[LDA on r²SCAN+rVV10 geometries] slab model of the tetragonal HfO2 (001) surface (P42/nmc, free-standing, 6 cation layers), top and bottom surfaces each with 1 HCl added per 25 Å², Miller indices of the 3.6 × 3.6 × 5.2 Å cell (remark: not checked against measurements; the film left that phase as it relaxed, and what it became depends on the search; sensitive to the arrangement of H): magnitude of the difference between its faces' vacuum levels = 0.25 eV